optB86b-vdW gives a sheet of GeSSe (remark: doubtful) an electron affinity of 5.97 eV. vdW-DF-cx gives the V<sub>Al</sub><sup>×</sup> defect (next to 1 P and 3 Sb) in ordered AlP<sub>0.5</sub>Sb<sub>0.5</sub> [R3m] (28-atom host supercell) (remark: doubtful) a net spin moment of the cell of 0.234 μB and a largest spin moment on one atom of 0.019 μB. PBE predicts that the Cs<sub>K</sub> defect in parascandolaite (KMgF<sub>3</sub>) (1-in-7 replacement) has a substitution energy of 0.71 eV. LDA predicts that the V<sub>As</sub><sup>×</sup> defect in ordered AlP<sub>0.5</sub>As<sub>0.5</sub> [R3m] (+1.2% biaxial strain in the (0001) plane (cubic {111}), 28-atom supercell) has a net spin moment of the cell of 1 μB and a largest spin moment on one atom of 0.314 μB. rev-vdW-DF2 predicts that ordered W0.5Mo0.5Se0.25S0.25Te1.5 [Pm] has a formation energy of -0.30 eV/atom. PBE predicts that the (001) surface of BiS2 [C2/m] (22.0 Å film) has an electron affinity of 3.88 eV. r2SCAN gives the V<sub>Ge</sub><sup>×</sup> defect in stannite Cu<sub>2</sub>CdGeSe<sub>4</sub> (32-atom host supercell) a mean outward shift of the defect site's first shell of neighbours of -0.137 Å and a largest shift of a host atom of 0.249 Å. AM05 predicts that InAlGa3N5 [P2/m] (remark: doubtful: it includes the strain energy of another functional's geometry) has a formation energy of -0.35 eV/atom. PBEsol predicts that BaSr3Sn4O8 [P1] (remark: doubtful) has a hole mass (harmonic mean over directions) of 0.801 m_e. r2SCAN+rVV10 predicts that InVO<sub>4</sub> [I4<sub>1</sub>/a] (remark: doubtful: it includes the strain energy of another functional's geometry) has a formation energy of -2.30 eV/atom. HSE06 gives InGa6AlN8 [Pm] a computed widest gap near the Fermi level of 2.744 eV and a computed gap between filled and empty levels of 2.744 eV. MACE-MPA-0 (machine-learned potential) gives a neutral As vacancy (next to 3 Al and 1 Ga) in CuPt-ordered GaAlAs2 [R3m] (64-atom cell, from the pure elements) a formation energy of 3.12 eV.